formula, space group, method, remark, "theoretical direct gap E_g,dir [eV]"
Sn2SSe, Amm2, r2SCAN, "doubtful: the k-points may have missed a band edge, or a crossing of bands", 0.876